Compound  Case  Method  Remark  Result
Rh substituting for one Ru atom at a depth of 3.0 Å in Ru(10-10)  -  r2SCAN+rVV10 on rescaled rev-vdW-DF2 geometries  the same calculation in rev-vdW-DF2 missed its lab check on pure metals  substitution energy (Rh taken from solid Rh, Ru returned to solid Ru) 0.04 eV; segregation energy (from the like site 4.6 Å deep, negative if this site is favored) 0.10 eV
one tantalum atom incorporated substitutionally on the titanium sublattice 4.5 Å beneath the C49-TiSi2(021) surface terminated by silicon  axes a < c < b  RPBE on rescaled rev-vdW-DF2 geometries  the same calculation in rev-vdW-DF2 missed its lab check on pure metals; the real surface would probably be partly covered by its own adatoms  substitution energy (Ta taken from solid Ta, Ti returned to solid Ti) 0.53 eV